* amorphous InGaZnO4, Ga atom (bonded to 4 O; 3.75 Å from the defect) at an O vacancy (charge +2; the missing O was bonded to 3 In and 1 Ga; nearest metals In at 2.2 Å, Ga at 2.2 Å, In at 2.4 Å, In at 2.9 Å and Zn at 3.5 Å): LAK on r²SCAN geometries (remark: such values missed their lab check; a learned potential made the glass) quadrupole coupling C_Q of ⁷¹Ga -11.7 MHz
* one Li atom on free-standing monolayer 1H-MoS<sub>2</sub> with one S vacancy in the top face, under 2% biaxial tensile strain: r²SCAN+rVV10 (remark: not checked against measurements; assumes that the spin changes freely) barrier to pass through the sheet from where it lands (from above) 4.18 eV, barrier to pass through the sheet from where it lands (from below) 4.17 eV
* interstitial O in amorphous In-Zn-O with an In/Zn atomic ratio of 1/3, at a site where it rests at charge 0 as a peroxide ion, with O bonded to Zn at 1.94 Å, In at 2.17 Å, and O bonded to Zn at 1.98 Å, In at 2.24 Å, In at 2.63 Å, Fermi level at the conduction band minimum, against ½O2: DD-PBE0 (remark: a learned potential made the glass; not checked against measurements, and a related check on crystals missed; one site in one model; includes a lasting rearrangement of the glass) formation energy (charge -2) -0.94 eV
* Si–O bond cleavage at Si(OH)<sub>2</sub>-O in the Si(OH)<sub>2</sub>O(SiH<sub>2</sub>O) ring (a cluster model of strained SiO<sub>2</sub>) by H<sub>3</sub>PO<sub>4</sub> in aqueous solution, 1 M etchant, 3 more waters treated explicitly, associative channel: ωB97M-V/C-PCM//B3LYP-D4 (remark: this method missed its lab check) Gibbs energy of the reactant complex relative to the separated reactants (25 °C) 12.6 kJ/mol, Gibbs energy of the first transition state relative to the separated reactants (Si-O forms, 25 °C) 16.6 kJ/mol, Gibbs energy of the first intermediate relative to the separated reactants (adduct, 25 °C) -12.1 kJ/mol, Gibbs energy of the second intermediate relative to the separated reactants (adduct, 25 °C) 14.6 kJ/mol, Gibbs energy of the third transition state relative to the separated reactants (Si-O breaks and 2 H transfers, 25 °C) 17.5 kJ/mol, Gibbs energy of the product complex relative to the separated reactants (25 °C) -89.3 kJ/mol
* Si<sub>3</sub>H<sub>8</sub>* → SiH<sub>3</sub>SiH<sub>2</sub>* + SiH<sub>3</sub>* on the Sc/Si-terminated ScSi(010) surface (lattice parameters c < a < b): optB88-vdW//rev-vdW-DF2 (remark: the same calculation in rev-vdW-DF2 missed its lab check; it probably has a faster way to split) activation barrier from the adsorbed reactant 0.05 eV, energy of the transition state relative to the gas-phase reactant -2.17 eV
* interstitial H in amorphous In-Zn oxide (In:Zn = 1:5), charge +1, as a hydroxyl whose O is bonded to Zn at 1.99 Å, Zn at 2.00 Å, In at 2.19 Å, with the next O 1.54 Å from H: DFT (r2SCAN) (remark: a learned potential made the glass; this method's wavenumbers just missed their lab check) harmonic O-H stretch wavenumber 2765 cm-1, O-H bond length 1.011 Å, Bader charge of H 0.63 e
* subsurface interstitial C under the Al/Rh-terminated RhAl(110) surface, 1.3 C atoms/nm², most stable site up to 2.15 Å deep: RPBE on rescaled rev-vdW-DF2 geometries (remark: the same calculation in rev-vdW-DF2 missed its lab check on pure metals) absorption energy (C taken from gaseous CH4 minus 2 H2, negative if exothermic) 4.24 eV, energy relative to C on the surface 0.94 eV
* TiN(111) with a complete O monolayer at the would-be N positions and 1/3 ML of H bound to O, Cl atom (bonded to Mo, and to Ti of the surface; Cl-Mo 2.61 Å, Cl-surface Ti 2.39 Å) of intact adsorbed MoOCl4, coverage 1.08 × 10¹⁴ cm⁻²: r²SCAN on r²SCAN+rVV10 geometries (remark: an idealized termination; a bond of the surface opens) Bader charge of Cl (ground state) -0.61 e, Bader charge of Cl (with the core hole, counting its charge) 0.01 e, adsorbate's gain of Bader electrons with the core hole (which overstates the charge transfer) 0.59
* gaseous NFBr2⁻, doublet, much stretched, anion of: dibromofluoroamine: ωB97X-D3(BJ) Hirshfeld charge on the N atom -0.08 e, Hirshfeld charge on the F atom -0.09 e, least positive Hirshfeld charge on one Br atom -0.74 e, most positive Hirshfeld charge on one Br atom -0.09 e, Hirshfeld spin population on the N atom 0.68, Hirshfeld spin population on the F atom 0.08
* amorphous SiO<sub>2</sub> bearing 4.1 silicon-bound CH<sub>3</sub> groups per square nanometer, C atom (in a molecule with no bond to the surface; bonded to 2 H, O and C; one of 4 alike) of intact adsorbed Si(OEt)4, coverage 0.69 × 10¹⁴ cm⁻²: r²SCAN ΔSCF on r²SCAN+rVV10 geometries (remark: not checked against measurements; one small patch, and a learned potential made the glass) core-level C 1s binding-energy shift (relative to C bonded to 2 H, O and C in gaseous Si(OEt)4) -1.02 eV, initial-state part of the C 1s shift (relative to C bonded to 2 H, O and C in gaseous Si(OEt)4) -0.17 eV, final-state (screening) part of the C 1s shift (relative to C bonded to 2 H, O and C in gaseous Si(OEt)4) -0.85 eV
* single Al atom on freestanding pristine monolayer NbS<sub>2</sub> in the 1H phase, at its adsorption site: rev-vdW-DF2 Bader charge of Al 1.54 e, Hirshfeld moment of Al 0.55 μB, net spin moment 1.01 μB, shortest Al-S distance 2.33 Å, shortest Al-Nb distance 2.96 Å
* gas-phase ion-pair formation e⁻ + Rh(dmae)2 → Rh(dmae)⁻ + dmae⁺ (rearranged) + e⁻, dmae: 2-dimethylaminoethoxo: ωB97M-V//ωB97X-D3(BJ) (remark: not checked against measurements; a ground state's spin is unsure) thermochemical threshold energy at 0 K 9.31 eV
* peracetic acid (PAA) oxidation of the Si–Si bond of the Si model cluster SiHF<sub>2</sub>–SiH<sub>3</sub> in aqueous solution, stepwise oxidative pathway, 1 M etchant, 3 added explicit waters: ωB97M-V/SMD//B3LYP-D4 (remark: this method missed its lab check) Gibbs energy barrier at 25 °C (largest rise from the reactants or any minimum reached first) 57.2 kJ/mol, log10 of the Eyring rate per bond in s⁻¹ (25 °C, 1 mol/L of etchant) 2.8, log10 of the second-order Eyring rate constant per bond in L mol⁻¹ s⁻¹ (25 °C, dilute limit) 2.8
* hcp Ru (P6<sub>3</sub>/mmc), Rh<sub>Ru</sub> center: DFT (r2SCAN) (remark: the same calculation in PBEsol missed its lab check) relaxation volume 0.1 Å³, slope of the formation energy with tensile biaxial strain in the (001) plane -1 meV/%, slope of the formation energy with tensile strain under uniaxial stress along [100] 0 meV/%
* gaseous CHCl, name: chloromethylene: ωB97M-V//ωB97X-D3(BJ) (remark: a ground state's spin is unsure) C 2p share of the orbital emptied by vertical ionization 51 %, Cl 3p share of the orbital emptied by vertical ionization 24 %, C 2s share of the orbital emptied by vertical ionization 18 %, root-mean-square radius of the orbital emptied by vertical ionization 1.4 Å
* Mo(110) (clean surface), bis(cyclopentadienyl)dihydridomolybdenum adsorbed on a full inhibitor layer of (dimethylamino)trimethylsilane (bound by SiMe3(NMe2) → SiC5H14N* + ½ H2; 2.0 per nm²), less one molecule per cell,, 1.54 nm² slab cell, gas phase at 10 Pa: transition-state theory on optB88-vdW//r²SCAN+rVV10 (remark: not checked against measurements; with estimated vibrations) log10 of the equilibrium fractional coverage by the intact molecule, ignoring reactions (250 °C) 0.0
* clean Si(001)-2×1, reaction GeH4(g) → GeH3* + H* (dissociative adsorption; GeH3 goes to the Si atom and H to the As atom) at the two atoms of one dimer (bare Si and bare As), 2.36 nm² cell: transition-state theory on HSE06-D3(BJ)//r²SCAN+rVV10 (remark: r2SCAN+rVV10 missed its lab check on barriers; a lower path may exist; its electronic state is in doubt) log10 of the rate of crossing the barrier in s⁻¹ (from the gas at 1 Torr, per free site, 400 °C) -1.9, log10 of the rate of crossing the barrier in s⁻¹ (from the gas at 1 Torr, per free site, 600 °C) -0.6, log10 of the rate of crossing the barrier in s⁻¹ (from the gas at 1 Torr, per free site, 800 °C) 0.3, log10 of the rate of crossing the barrier in s⁻¹ (from the gas at 1 Torr, per free site, 1000 °C) 0.9
* a-GaZnO (Ga:Zn = 5:1), O atom (bonded to 3 Ga and 1 Zn; to 3 Ga without the defect; 2.60 Å from the defect) at an O vacancy holding two H (charge +2; as one H on metal and a hydroxyl; the missing O was bonded to 2 Ga and 2 Zn; nearest metals Ga at 1.8 Å, Zn at 2.2 Å, Ga at 2.3 Å, Zn at 2.5 Å and Ga at 3.2 Å): DFT (r2SCAN) (remark: not checked against measurements; a learned potential made the glass; without the cell's charged background, about 0.2 eV higher per unit of positive charge; with the core hole its sign may differ) initial-state O 1s binding-energy shift (relative to its element's mean in the defect-free film) 1.64 eV, initial-state O 1s binding-energy shift (relative to the same atom without the defect) 1.29 eV
* the aqueous equilibrium [Ag(C3H4N2)(H2O)3]⁺ ⇌ [Ag(C3H4N2)(OH)] + 2 H2O + H⁺, ligand, in any protonation state: pyrazole: ωB97M-V/C-PCM//B3LYP-D4 with no outer waters and a literature proton hydration energy (remark: the same calculation in ωB97M-V/SMD missed its lab check) pKa at 25 °C 9.2
* CaSi<sub>2</sub> (R-3m), 0.2 at% Si above stoichiometry: r²SCAN + transition-state theory with r²SCAN vibrations (remark: this method missed its lab check on diffusion in compounds; a lower path may exist) Arrhenius activation energy at 300 °C of the net-transport (not tracer) diffusivity of Ca (in the basal plane) 1.16 eV, log10 of the net-transport (not tracer) diffusivity of Ca in cm²/s at 100 °C (in the basal plane) -19.3, log10 of the net-transport (not tracer) diffusivity of Ca in cm²/s at 300 °C (in the basal plane) -14.0, log10 of the net-transport (not tracer) diffusivity of Ca in cm²/s at 400 °C (in the basal plane) -12.4, prefactor of the net-transport (not tracer) diffusivity of Ca (in the basal plane) 0.0002 cm²/s, activation volume of the net-transport (not tracer) diffusivity of Ca (in the basal plane) -0.44 atomic volumes
* unsupported (210) nanosheet comprising 7 cationic layers of antipolar Pbca-Hf<sub>0.5</sub>Zr<sub>0.5</sub>O<sub>2</sub>, indexed with a = 10.0 Å, b = 5.2 Å, c = 5.1 Å, alternating Hf/Zr layers, no adsorbates: LDA on r²SCAN+rVV10 geometries (remark: not checked against measurements) surface energy (mean of both faces) 1.90 J/m², energy relative to the bulk monoclinic (P21/c) phase 648.1 meV per cation, energy of the crystal that it was cut from relative to the bulk monoclinic (P21/c) phase 27.2 meV per cation, magnitude of the difference between its faces' vacuum levels 0.22 eV
* hydroxylated monoclinic HfO2(-111), with 2.3 terminal OH and 2.3 bridging OH per nm², surface O atom (bonded to 3 Hf, and to Hf of the adsorbate; 1.3 Å below the adsorbate-free surface's top heavy atom) beside the adsorbed product of the step O-H* + Hf(NEtMe)4 → O-Hf(NEtMe)3* + HNEtMe, coverage 0.76 per nm²: PBEsol ΔSCF on r²SCAN+rVV10 geometries (remark: its lab check passed, but had no case like this; the product may have lower forms) core-level O 1s binding energy (from the vacuum level of the adsorbate-free surface, calibrated to one measured line) 535.24 eV, core-level O 1s binding-energy shift (relative to the substrate's own line) -0.11 eV
* SiH<sub>3</sub>(NiPr<sub>2</sub>) adsorbed on amorphous Si<sub>3</sub>N<sub>4</sub> with 4.3 NH<sub>2</sub> and 4.3 NH per nm², adsorbed as the whole molecule, 0.86 per square nanometre: r²SCAN+rVV10 (remark: not checked against measurements; one small patch, and a learned potential made the glass; the surface is metastable, as it has a lower form) adsorption energy (negative if bound) -0.68 eV
* gaseous MoO2, name: molybdenum dioxide: ωB97M-V//ωB97X-D3(BJ) Mo 4d share of the orbital emptied by vertical ionization 64 %, O 2p share of the orbital emptied by vertical ionization 28 %, share of the orbital emptied by vertical ionization that lies outside the free atoms' occupied shells 8 %, root-mean-square radius of the orbital emptied by vertical ionization 1.4 Å